At the LDA level, a neutral germanium-on-tin antisite defect (next to 2 Ge and 2 Sn) in Sn3SiGe4 (space group Amm2, #38) (32-atom supercell, referenced to the pure elements) (remark: doubtful: it includes the strain energy of another functional's geometry) shows an E_form of 0.02 eV.